Calculated properties

α-cristobalite SiO2(101) with 4.9 NH2 per nm², etch step (*O)3Si(NH2) + HF(g) + H2O(g) → (*O)2SiF(NH2) + *OH + H2O(g) (HF breaking the Si-O back bond, with H2O as the proton's relay), 1.63 nm² cell by HSE06-D3(BJ)//r2SCAN+rVV10 with a CCSD(T) cluster correction (remark: not checked against measurements; a better way to the gas may need less; the surface is metastable, as it has a lower form) => desorption energy E_des of the volatile product 0.60 eV
β-Si3N4(0001) with 6.0 × 10¹⁴ NH2/cm² and 6.0 × 10¹⁴ NH/cm², etch step (*N)SiF3 + PF3(g) → *N(PF2) + SiF4(g) (PF3 breaking the last Si-N back bond; once the site has reacted with 2 HF), A_cell = 1.50 nm² by rev-vdW-DF2//r2SCAN+rVV10 (remark: not checked against measurements; a better way to the gas may need less) => desorption energy E_des of the volatile product 0.17 eV